Simulation summary

r2SCAN meta-GGA predicts that Ru on Ni's site at the antiphase boundary on (110) in NiAl in Pm-3m (with a shift of 1/2[1-11], after sliding sideways from the ideal structure) has a Bader charge of Ru (on the site nearest the fault plane) of -2.94 e, a distance from Ru to its nearest atom (on the site nearest the fault plane) of 2.499 Å, a Bader charge of Ru (far from the fault) of -3.13 e, a distance from Ru to its nearest atom (far from the fault) of 2.513 Å and a relaxation volume (far from the fault) of 3.7 Å³. RPBE on rescaled r2SCAN geometries predicts that a free-standing 0.42 nm thick (110) film of TiAl in P4/mmm (indices of the four-atom cell, 3 atomic layers, both faces Al-terminated, 300 K, current along [1-10]) (remark: not checked against measurements) has a ballistic conductance per width of 4.20 G₀/nm, a ballistic conductance per cross-sectional area of 0.764 ×10¹⁵ S/m², a ratio to the bulk's ballistic conductance per area of 0.907 and a ratio to the bulk's conductivity (at the same constant relaxation time) of 1.10. r2SCAN meta-GGA gives a Pt atom occupying a Ga lattice site in InGaZnO$_4$ in P2/m (ordered-cation model, N↑ − N↓ equivalent to 1 μB at q = +2 and 0 μB at q = +1) (remark: one charge would lose its carrier to a band; such values missed their lab check) an effective phonon energy (charge +2, along the +2/+1 configuration coordinate) of 20 meV, a relaxation energy (charge +1, from the geometry of charge +2) of 0.77 eV, a Huang Rhys factor (charge +1, from the geometry of charge +2) of 25, an effective phonon energy (charge +1, along the +2/+1 configuration coordinate) of 24 meV and an emission width at 0 K (electron capture at charge +2) of 0.42 eV. r2SCAN+rVV10 gives an O atom (in OS; bonded to S, and to Si of the surface) of reacted SOCl2 (split into OS (on Si) and 2 × Cl (on Si)) on Si(100)-p(2×2) (clean, buckled dimers) (adsorbed at an areal density of 0.85/nm²) (remark: other products may be lower) a bond length O-S of 1.71 Å, a bond length O-Si (to the surface) of 1.68 Å and a height above the adsorbate-free surface's top heavy atom of 1.1 Å. r2SCAN meta-GGA gives vacancy-mediated migration of Al in TiSi$_2$ in Fddd (Si-site substitutional–vacancy pair, vacancy also on the Si site, a shortest and c longest axis) a Bader charge of Al (in the lowest state) of 1.00 e, a magnetic moment of Al (in the lowest state) of 0.0 μB, a relaxation volume (in the lowest state) of 3.7 Å³, a shortest Al-Si distance (in the lowest state) of 2.55 Å and a shortest Al-Ti distance (in the lowest state) of 2.61 Å. CCSD(T)//ωB97X-D3(BJ) predicts that the gas-phase dissociative ionization e⁻ + InH2Ph → InHPh⁺ + H + 2 e⁻ (remark: not checked against measurements) has a thermochemical threshold energy at 0 K of 9.21 eV. RPBE ΔSCF on r2SCAN+rVV10 geometries predicts that a C atom (in C10H9Ru; bonded to H, 2 C and Ru; one of 7 alike) of reacted RuCp2 (split into C10H9Ru (on Ru) and H (on Ru)) on uncovered (0001) face of ruthenium (adsorbed at an areal density of 0.99/nm²) (remark: not checked against measurements; other products may be lower) has a core-level C 1s binding-energy shift (relative to C bonded to H, 2 C and Ru in gaseous RuCp2, after adding the adsorbate-free surface's work function) of -0.84 eV. ωB97M-V/SMD//B3LYP-D4 gives the aqueous cleavage of the Si-Si bond of SiH2(OH)-SiF3 (a cluster model of silicon) by HF2⁻ (3 further explicit waters, etchant at 1 mol/L, associative path) (remark: this method missed its lab check) a gas-phase electronic part of the Gibbs energy barrier at 25 °C of -120.9 kJ/mol, a continuum solvation part of the Gibbs energy barrier at 25 °C of 83.4 kJ/mol, a zero-point part of the Gibbs energy barrier at 25 °C of 7.7 kJ/mol, a thermal enthalpy part of the Gibbs energy barrier at 25 °C of 0.2 kJ/mol and an entropic (-TΔS) part of the Gibbs energy barrier at 25 °C of 51.7 kJ/mol. rev-vdW-DF2 on r2SCAN+rVV10 geometries predicts that one H2 molecule on free-standing monolayer h-BN with a single B vacancy (remark: r2SCAN+rVV10 missed its lab check on the few such cases measured; the molecule can also react with the sheet) has an adsorption energy (in its physisorption well, negative if bound) of -0.068 eV. LAK on r2SCAN geometries predicts that SiGe (F-43m) with 6.25% of the Si atoms replaced by Pb (1.5×10²¹ cm⁻³) (ordered alloy supercell, periodic charge-neutral doping, pristine r2SCAN lattice constants, SOC not included) (remark: not checked against measurements) has a shift of the valence band edge on doping (aligned at the host's cores) of 0.133 eV, a spectral weight kept by the valence band edge of 91 %, a share of the valence band edge on Pb of 7.5 %, a shift of the conduction band edge on doping (aligned at the host's cores) of -0.001 eV, a spectral weight kept by the conduction band edge of 96 % and a share of the conduction band edge on Pb of 4.5 %. r2SCAN+rVV10 gives the etch step (*O)3SiF + PF5(g) → (*O)2SiF2 + *OPF4 (PF5 breaking the Si-O back bond) on α-cristobalite SiO$_2$ cut along the (101) plane and hydroxylated to 4.9 Q³ Si–OH groups per nm² (supercell cross-section 1.63 nm²) (remark: not checked against measurements) an adsorption energy before reaction (negative if bound) of -0.32 eV, a reaction energy (from the separated reactants to the product) of 0.40 eV and a reaction energy (from the separated reactants to the product, at the best site found) of 0.32 eV. DFT-LDA gives monoclinic HfO$_2$, space group P21/c, doped with strontium (3.12% of cation sites) and containing 1.56% compensating oxygen vacancies (-1% biaxial strain relative to the polar phase's (001) plane, lowest-energy orientation for this phase, one Hf$_{31}$SrO$_{63}$ SQS cell) (remark: not checked against measurements) a shortest edge of the pseudocubic cell of 4.932 Å, a middle edge of the pseudocubic cell of 5.141 Å and a longest edge of the pseudocubic cell of 5.260 Å. a collision-limit estimate on ωB97M(2)//PBE0-D3(BJ) predicts that the gas-phase reaction Ti(NHMe)4 → Ti(NHMe)3 + NHMe (remark: not checked against measurements) has a log10 of an upper bound on the high-pressure rate constant in s⁻¹ (200 °C) of -19.3, a log10 of an upper bound on the high-pressure rate constant in s⁻¹ (300 °C) of -12.7 and a log10 of an upper bound on the high-pressure rate constant in s⁻¹ (400 °C) of -8.1. r2SCAN-D4//ωB97X-D3(BJ) gives the reaction TiCl$_2$(OH)$_2$(g) + e⁻ → TiCl(OH)$_2$⁻(g) + Cl(g) (remark: not checked against measurements; a ground state's spin is unsure) a thermochemical threshold energy at 0 K of 3.81 eV. DLPNO-CCSD(T)/CBS//B3LYP-D4 plus ωB97M-V/SMD solvation with no outer waters and a literature proton hydration energy predicts that the acid–base equilibrium [Al(C$_3$H$_3$O$_4$)(H$_2$O)$_4$]²⁺ ⇌ H⁺ + [Al(C$_3$H$_2$O$_4$)(H$_2$O)$_4$]⁺ in aqueous medium (ligand, in any protonation state: malonate) (remark: the same calculation in ωB97M-V/SMD missed its lab check; the method's mean absolute error on like measurements is 4.4 log units) has a pKa at 25 °C of -5.4. DFT (PBEsol) gives the D022 Al3Nb(112) / 2.4 O atoms per nm² / D022 Al3Nb(112) junction (bottom-to-top order, close-packed directions parallel, both leads aligned) (remark: the same calculation in r2SCAN missed its lab check; an idealized interface) a work of separation (at the weakest cut) of 2.88 J/m². ωB97M-V//ωB97X-D3(BJ) gives the gas-phase dissociation GeCl2(SMe2) → GeCl2 + Me2S (remark: not checked against measurements) a bond dissociation energy at 0 K of 0.78 eV. r2SCAN+rVV10 predicts that monoclinic (P21/c) HfO2 with La on 6.25% of the cation sites and Ta on 6.25% of the cation sites (clamped to the polar phase's (001) plane at -2% biaxial strain, in its own lowest orientation, one quasi-random Hf28La2Ta2O64 cell) has a volume per cation site of 34.00 Å³ and a mean in-plane stress (positive if tensile) of -9.6 GPa. r2SCAN+rVV10 predicts that a Cr atom occupying a Cd lattice site in wurtzite CdS has a unpaired electrons (charge +2) of 2, a unpaired electrons (charge +1) of 3, a unpaired electrons (charge 0) of 4, a local moment on the Cr atom (charge +2, in its PAW sphere) of 2.10 μB, a local moment on the Cr atom (charge +1, in its PAW sphere) of 2.72 μB and a local moment on the Cr atom (charge 0, in its PAW sphere) of 3.29 μB. r2SCAN + a wind-force scattering model gives the jump of one solute Mn atom into a neighboring Mo vacancy in Mo in Im$\bar{3}$m (2.73 Å hop along (0.5, 0.5, 0.5) in fractional coordinates) (remark: this method missed its lab check; the functionals differ widely; its sign is often wrong in transition metals) an electron-wind coefficient K, the wind's effective charge times the resistivity (negative if pushed along the electron flow) (current along the jump) of -34 μΩ cm. PBE0-D3(BJ)//ωB97X-D3(BJ) predicts that the gas-phase ion-pair formation e⁻ + PtCl2(CO) → PtCl2⁻ + CO⁺ + e⁻ (remark: not checked against measurements) has a thermochemical threshold energy at 0 K of 12.31 eV. transition-state theory on r2SCAN+rVV10 gives bis(ethylcyclopentadienyl)ruthenium adsorbed on a full inhibitor layer of acetylacetone (enol) (bound by Hacac → C5H7O2* + ½ H2; 2.7 per nm²), less one molecule per cell, on clean (0001) facet of Co (1.47 nm² periodic slab, gas held at 10 Pa) (remark: not checked against measurements; with estimated vibrations) a log10 of the equilibrium fractional coverage by the intact molecule, ignoring reactions (250 °C) of -5.5. DFT (PBEsol) predicts that Mg$_3$Pd in P6$_3$/mmc (r2SCAN lattice parameters and atomic positions) has a mean Fermi velocity of 8.82 ×10⁵ m/s. r2SCAN meta-GGA gives the Al–Al complex (Al$_{\mathrm{Si}}$–Al$_{\mathrm{Si}}$) in Si$_2$N$_2$O in Cmc2$_1$ (C1 geometry, q = -1) a bond length Al-O (at the defect) of 1.701 Å and a net spin moment of 1 μB. ωB97X-D3(BJ) gives gas-phase ligand exchange between SiH$_2$Cl$_2$ and BH$_3$ to form SiH$_3$Cl and BH$_2$Cl a Si-Cl distance (reacting bond in the first reactant) of 2.04 Å, a Si-Cl Mayer bond order (reacting bond in the first reactant) of 1.18, a Hirshfeld charge on the Si in the first reactant of 0.35 e, a B-H distance (reacting bond in the second reactant) of 1.20 Å, a B-H Mayer bond order (reacting bond in the second reactant) of 0.98 and a Hirshfeld charge on the B in the second reactant of 0.18 e. r2SCAN-D4/SMD//B3LYP-D4 predicts that the aqueous reaction in which water, with the aid of HF, breaks the Si-F bond on post-halogen-etch silicon (modeled as the cluster SiH(SiH$_3$)$_2$-F) (adduct-free direct pathway, 1 M etchant, 3 added explicit waters) (remark: this method missed its lab check) has a Gibbs energy of the reactant complex relative to the separated reactants (25 °C) of 28.4 kJ/mol, a Gibbs energy of the transition state relative to the separated reactants (Si-O forms, Si-F breaks and 5 H transfers, 25 °C) of 60.3 kJ/mol and a Gibbs energy of the product complex relative to the separated reactants (25 °C) of 38.2 kJ/mol. PBEsol on rescaled r2SCAN geometries gives a free-standing 3.07 nm thick (111) film of CoSi$_2$ in Fm$\bar{3}$m (30 atomic planes, both surfaces ending in Si 0.77 Å above the adjacent Co plane as cut) (remark: this method missed its lab check on elements' work functions) a work function of 5.13 eV. PBEsol ΔSCF on r2SCAN geometries predicts that the C–S complex (C$_{\mathrm{O}}$–S$_{\mathrm{O}}$) in monoclinic HfO$_2$ (charge -2, on the O site with 4 Hf at 2.14 to 2.25 Å and the O site with 3 Hf at 2.04 to 2.14 Å, atom: Hf with 1 C at 2.09 Å, 5 O at 2.12 to 2.27 Å and 1 S at 2.39 Å, 2.1 Å from the defect) (remark: such values missed their lab check, which had only other elements; the frozen core may make Hf's shifts 10 to 20% too large) has a core-level Hf 4f binding-energy shift (relative to the perfect crystal) of -1.57 eV. r2SCAN on PBEsol geometries predicts that randomly placed Al vacancies in CuAl in C2/m (6% of Al sites, equivalent to 3.0 per 100 total lattice sites) has a density of states at the Fermi level of 0.20 states/(eV atom). r2SCAN+rVV10 gives LaAlO$_3$ perovskite ((001) layer biaxially strained by -1%, I4/mcm space group) (remark: not checked against measurements) an effective coordination number of Al of 6, a largest displacement of Al from its ideal site of 0.00 Å and a largest displacement of O from its ideal site of 0.19 Å. r2SCAN+rVV10+SOC gives W-site Fe in free-standing 2H-WSe$_2$ single layer (remark: such values missed their lab check) a transition level above valence band (-1/-2) of 1.77 eV, a transition level below conduction band (-1/-2) of -0.36 eV and a transition level relative to the vacuum level (-1/-2) of -3.32 eV. ωB97M-V//ωB97X-D3(BJ) predicts that the reaction MoO$_2$Cl$_2$(AsH$_3$)(g) → MoO$_2$Cl$_2$(g) + AsH$_3$(g) (remark: not checked against measurements) has a bond dissociation energy at 0 K of 0.03 eV.